Calculated properties

compound, symmetry, functional, VB1–VB2 splitting [eV]
barium squarate, I4/mcm, DFT (r2SCAN), 0.13
SZO, R3̄c, DFT (r2SCAN), 0.10
lithium strontium niobium oxide Li₂Sr₂Nb₄O₁₃, I4/mmm, DFT (r2SCAN), 0.00
Ag₂SiTe₂Se, Cmc2₁, r²SCAN+rVV10, 0.20
CsLiTiS3, Cmcm, DFT (r2SCAN), 0.04
potassium thallium indium bromide KTl₂InBr₄, P2/m, r²SCAN+rVV10, 1.72
(N₂)(AsF₅), P1, r²SCAN+rVV10, 0.02
rubidium sodium thallium bromide RbNaTl₂Br₈, I4̄, r²SCAN+rVV10, 0.00
BaSrYBiO₆, P222, DFT (r2SCAN), 0.00
lithium hafnium titanium oxide Li₄HfTiO₆, C2, DFT (r2SCAN), 0.00
rubidium silver phosphide Rb₅AgP₂, P6₃/mmc, r²SCAN+rVV10, 0.00
Na2Ho2B2TeO10, P21/c, DFT (r2SCAN), 0.00